Compound & Method & Remark & Result \\
\hline
R$\bar{3}$m RbDyO$_{2}$(0001)/I4/mmm Bi$_{2}$O$_{2}$Te(101) interface & r²SCAN+rVV10 with HSE06 band edges & 4f levels left out & conduction-band edge of RbDyO$_{2}$ above that of Bi$_{2}$O$_{2}$Te 5.10 eV \\
Pnma BiF3(101) on P63/mmc SrIn2P2(0001) & r²SCAN+rVV10 with HSE06 band edges & this method missed its lab check & conduction-band edge of BiF$_{3}$ above that of SrIn$_{2}$P$_{2}$ -0.04 eV \\
P4/nmm PbBrF(001)/F$\bar{4}$3m HfPdSn(100) interface & r²SCAN+rVV10 with HSE06 band edges & this method missed its lab check & conduction-band edge of PbBrF above that of HfPdSn -0.25 eV \\
P$\bar{4}$2$_{1}$m BaSe$_{3}$(101)/P2$_{1}$/c Bi$_{2}$O$_{3}$(10$\bar{1}$) interface & r²SCAN+rVV10 with HSE06 band edges & - & conduction-band edge of BaSe$_{3}$ above that of Bi$_{2}$O$_{3}$ -0.37 eV \\
Fm$\bar{3}$m PbTe(110)/P6$_{3}$mc BeO(11$\bar{2}$0) interface & r²SCAN+rVV10 with HSE06 band edges & this method missed its lab check & conduction-band edge of PbTe above that of BeO -5.57 eV \\
R-3 BiI3(0001) on Pnnm InS(010) & r²SCAN+rVV10 with HSE06 band edges & - & conduction-band edge of BiI$_{3}$ above that of InS -0.12 eV \\
Ibam SiSe$_{2}$(010)/Pbca PdSe$_{2}$(001) interface & r²SCAN+rVV10 with HSE06 band edges & - & conduction-band edge of SiSe$_{2}$ above that of PdSe$_{2}$ 0.73 eV \\
Fddd Ag$_{2}$SO$_{4}$(001)/P4/nmm PbClF(001) interface & r²SCAN+rVV10 with HSE06 band edges & this method missed its lab check & conduction-band edge of Ag$_{2}$SO$_{4}$ above that of PbClF 0.13 eV \\
C2/c Bi$_{2}$Se$_{3}$O$_{10}$(100)/Pnma Sb$_{2}$S$_{3}$(101) interface & r²SCAN+rVV10 with HSE06 band edges & this method missed its lab check & conduction-band edge of Bi$_{2}$Se$_{3}$O$_{10}$ above that of Sb$_{2}$S$_{3}$ 0.57 eV \\
P$\bar{3}$m1 BaMg$_{2}$As$_{2}$(10$\bar{1}$1)/Fm$\bar{3}$m PbSe(100) interface & r²SCAN+rVV10 with HSE06 band edges & this method missed its lab check & conduction-band edge of BaMg$_{2}$As$_{2}$ above that of PbSe 1.18 eV \\
Fd$\bar{3}$m Si(111)/P3$_{1}$21 BiPO$_{4}$(0001) interface & r²SCAN+rVV10 with HSE06 band edges & - & conduction-band edge of Si above that of BiPO$_{4}$ -1.43 eV \\
R$\bar{3}$m Bi$_{2}$GeTe$_{4}$(0001)/Imma MgB$_{7}$(001) interface & r²SCAN+rVV10 with HSE06 band edges & this method missed its lab check & conduction-band edge of Bi$_{2}$GeTe$_{4}$ above that of MgB$_{7}$ -1.32 eV \\
F$\bar{4}$3m GaN(110)/I$\bar{4}$3d Bi$_{4}$Ge$_{3}$O$_{12}$(110) interface & r²SCAN+rVV10 with HSE06 band edges & this method missed its lab check & conduction-band edge of GaN above that of Bi$_{4}$Ge$_{3}$O$_{12}$ 0.00 eV \\
R$\bar{3}$m GeSb$_{2}$Te$_{4}$(0001)/P6$_{3}$/mmc Zr$_{2}$N$_{2}$S(0001) interface & r²SCAN+rVV10 with HSE06 band edges & this method missed its lab check & conduction-band edge of GeSb$_{2}$Te$_{4}$ above that of Zr$_{2}$N$_{2}$S -0.16 eV \\
Pbam Pb$_{3}$O$_{4}$(110)/Fd$\bar{3}$m Si(111) interface & r²SCAN+rVV10 with HSE06 band edges & this method missed its lab check & conduction-band edge of Pb$_{3}$O$_{4}$ above that of Si -0.33 eV \\
R$\bar{3}$c GaF$_{3}$(10$\bar{1}$4)/Fm$\bar{3}$m PbTe(100) interface & r²SCAN+rVV10 with HSE06 band edges & this method missed its lab check & conduction-band edge of GaF$_{3}$ above that of PbTe -0.58 eV \\
P-4m2 Si3Ge(112) [diamond structure (110)] on I-42d CuGaS2(110) & r²SCAN+rVV10 with HSE06 band edges & not checked against measurements & conduction-band edge of Si$_{3}$Ge above that of CuGaS$_{2}$ -0.26 eV \\
Fm$\bar{3}$m PbS(100)/R$\bar{3}$m RbLaSe$_{2}$(10$\bar{1}$1) interface & r²SCAN+rVV10 with HSE06 band edges & this method missed its lab check & conduction-band edge of PbS above that of RbLaSe$_{2}$ -1.54 eV \\
I222 Ag$_{2}$BaSnS$_{4}$(001)/Fm$\bar{3}$m PbSe(100) interface & r²SCAN+rVV10 with HSE06 band edges & this method missed its lab check & conduction-band edge of Ag$_{2}$BaSnS$_{4}$ above that of PbSe 0.70 eV \\
Immm Sr$_{2}$PdO$_{3}$(001)/P4/nmm PbClF(001) interface & r²SCAN+rVV10 with HSE06 band edges & this method missed its lab check & conduction-band edge of Sr$_{2}$PdO$_{3}$ above that of PbClF 1.29 eV \\
I-42d AgAlS2(101) on I-42d ZnSiAs2(101) & HSE06 & this method missed its lab check & conduction-band edge of AgAlS$_{2}$ above that of ZnSiAs$_{2}$ 0.48 eV \\
Pna2$_{1}$ BiInO$_{3}$(110)/Fm$\bar{3}$m SrO(100) interface & r²SCAN+rVV10 with HSE06 band edges & this method missed its lab check & conduction-band edge of BiInO$_{3}$ above that of SrO -1.13 eV \\
Fm-3m PrN(100) on P-62m CaAgAs(10-10) & r²SCAN+rVV10 with HSE06 band edges & 4f levels left out; this method missed its lab check & conduction-band edge of PrN above that of CaAgAs -0.52 eV \\
Pca2$_{1}$ HfO$_{2}$(100)/R$\bar{3}$m Ge$_{4}$As$_{2}$Te$_{7}$(0001) interface & r²SCAN+rVV10 with HSE06 band edges & this method missed its lab check & conduction-band edge of HfO$_{2}$ above that of Ge$_{4}$As$_{2}$Te$_{7}$ 2.53 eV \\
Fm$\bar{3}$m PbTe(110)/Pm$\bar{3}$m CsCl(110) interface & r²SCAN+rVV10 with HSE06 band edges & this method missed its lab check & conduction-band edge of PbTe above that of CsCl -3.80 eV \\
I4/mmm Bi$_{2}$O$_{2}$Se(103)/F$\bar{4}$3m CdS(110) interface & r²SCAN+rVV10 with HSE06 band edges & - & conduction-band edge of Bi$_{2}$O$_{2}$Se above that of CdS -0.56 eV \\
C2/m ZnV$_{2}$O$_{6}$(10$\bar{1}$)/P$\bar{6}$2m CaAgAs(10$\bar{1}$0) interface & r²SCAN+rVV10 with HSE06 band edges & this method missed its lab check & conduction-band edge of ZnV$_{2}$O$_{6}$ above that of CaAgAs 0.29 eV \\
I4/mcm Ba$_{3}$TiS$_{5}$(001)/Fm$\bar{3}$m PbSe(100) interface & r²SCAN+rVV10 with HSE06 band edges & this method missed its lab check & conduction-band edge of Ba$_{3}$TiS$_{5}$ above that of PbSe 1.06 eV \\
R$\bar{3}$ CaPtF$_{6}$(11$\bar{2}$0)/P4/nmm PbBrF(001) interface & r²SCAN+rVV10 with HSE06 band edges & - & conduction-band edge of CaPtF$_{6}$ above that of PbBrF -0.13 eV \\